Computed values

LaZn3In (space group I4mm) by r2SCAN+rVV10 → shear modulus 36 GPa, Young's modulus 94 GPa
BiCrO3 (space group Pnma) by r2SCAN+rVV10 → shear modulus 88 GPa, Young's modulus 230 GPa
Hf$_{2}$Al$_{3}$C$_{4}$ (space group P6$_{3}$/mmc) by DFT (PBEsol) → shear modulus 161 GPa, Young's modulus 383 GPa
Na$_{6}$CuGe$_{2}$ (space group R$\bar{3}$m) by DFT (r2SCAN) → shear modulus 10 GPa, Young's modulus 26 GPa
YCr(BO3)2 (space group R-3) by DFT (r2SCAN) → shear modulus 78 GPa, Young's modulus 204 GPa
NaCuS$_{2}$ (space group P2$_{1}$/c) by r2SCAN+rVV10 → shear modulus 17 GPa, Young's modulus 44 GPa
CaFe$_{2}$Si$_{2}$ (space group I4/mmm) by DFT (r2SCAN) → shear modulus 67 GPa, Young's modulus 162 GPa
SrBe$_{2}$As$_{2}$ (space group I4/mmm) by r2SCAN+rVV10 → shear modulus 35 GPa, Young's modulus 91 GPa
Dy$_{5}$SnSe$_{4}$ (space group I4/m) by r2SCAN+rVV10 → shear modulus 45 GPa, Young's modulus 114 GPa
TiGeSi (space group Fdd2) by DFT (r2SCAN) → shear modulus 106 GPa, Young's modulus 253 GPa
HgCo$_{15}$(CO$_{3}$)$_{16}$ (space group R$\bar{3}$) by r2SCAN+U → shear modulus 57 GPa, Young's modulus 148 GPa
FeGa4Al (space group I4/mcm) by DFT (r2SCAN) → shear modulus 51 GPa, Young's modulus 129 GPa
copper molybdate-III by DFT (r2SCAN) → shear modulus 53 GPa, Young's modulus 137 GPa
Fe$_{3}$GaSi$_{2}$ (space group P4/mmm) by DFT (r2SCAN) → shear modulus 145 GPa, Young's modulus 364 GPa
GdNi$_{4}$Al (space group Cmmm) by DFT (r2SCAN) → shear modulus 70 GPa, Young's modulus 182 GPa
Ni8GeSi7 (space group P-1) by DFT (r2SCAN) → shear modulus 89 GPa, Young's modulus 228 GPa